DFT results

NiFeVO5 (space group C2/c), transition: Néel | r²SCAN fit to orders, mean field | mean-field Néel temperature T_N from energy mapping: 648 K
Ta2RhIrSn2 (space group I-42d) | HSE06 hybrid DFT | calculated energy band gap: 1.65 eV
Zn2Be3Si5N10 (space group P1) | r2SCAN meta-GGA | magnetization M: 0.00 Bohr magnetons per atom
Eu2CuGaSn2 (space group P3m1) | r²SCAN+rVV10 | formation energy from the elements: -0.60 eV per atom
LiRhBe8 (space group P-6m2) | GGA-PBE | volume: 9.1 Å^3/atom
Tl2PbO2 (space group Pnma) | r²SCAN+rVV10 | bulk modulus B: 27 GPa
BeCN2 (space group R3m) | r2SCAN meta-GGA | ρ: 2.26 g cm⁻³ | energy above the convex hull of competing phases: 63 meV/atom | E_coh: 5.72 eV per atom
CoZn2Al2 (space group I4/mmm) | r2SCAN meta-GGA (remark: the magnetic order is undecided) | maximum on-site magnetic moment: 0.49 μB | magnetisation μ_0M: 0.07 T | Fermi-level spin polarization magnitude: 21 % | E(lowest non-FM order) − E(FM): 0.9 meV per magnetic atom